Task: estimate the r2SCAN+rVV10 result for Ag1 Cl8 Cs1 Ga2 (P-3, #147).
Answer: ΔE(VB1–VB2) 0.00 eV

Task: estimate the r2SCAN result for Pd12 V1 Zn3 (P4/mmm, #123).
Answer: enthalpy of formation -0.32 eV/atom